Simulation summary

compound	case	method	remark	E_removal (easiest site found, any ligands from the surface) [eV]
initially bare diamond(100), with symmetric dimers (2×1), after adsorbing 23.7 H per nm²	removal of one surface atom as CH4(g), 1.01 nm² cell	HSE06//r2SCAN+rVV10	not checked against measurements; a rebuilt layer, which a real surface needn't reach; an upper bound; r2SCAN+rVV10's magnetism here may be an artefact	2.92
fluorinated bixbyite In2O3(111) (3.4 bridging F/nm²) after adsorption of 3.4 HF/nm²	removal of one surface atom as H2O(g), A = 1.78 nm² per surface cell	rev-vdW-DF2//r2SCAN+rVV10	not checked against measurements; a rebuilt layer, which a real surface needn't reach; an upper bound	1.22
surface of amorphous InGaZnO4, initially clean, on which O atoms at an areal density of 3.4 nm⁻² have each been replaced with 2 Cl	removal of one surface atom as InCl3(g), A = 1.16 nm² per surface cell	RPBE//r2SCAN+rVV10	not checked against measurements; a rebuilt layer, which a real surface needn't reach; an upper bound; one patch of a glass that a learned potential made	1.88
N-covered Cu(111) at a coverage of 18.2 N atoms/nm², starting from the clean surface	removal of one surface atom as Cu(g), A = 0.66 nm² per surface cell	r2SCAN+rVV10	not checked against measurements; a rebuilt layer, which a real surface needn't reach; an upper bound	3.98